Computed values

compound & system & theory & core-level Ru 3d5/2 binding energy (from the Fermi level, calibrated to one measured line) [eV] & core-level Ru 3d5/2 binding-energy shift (relative to the substrate's own line) [eV] \\
\hline
Ru(0001)-p(2×2)-O (θ = 1/4, hcp sites) & surface Ru atom (bonded to 9 Ru, and to O of the adsorbate; 1.2 Å below the adsorbate-free surface's top heavy atom) beside intact adsorbed SO2, coverage 0.99 × 10¹⁴ cm⁻² & PBEsol ΔSCF on r²SCAN+rVV10 geometries & 279.77 & -0.23 \\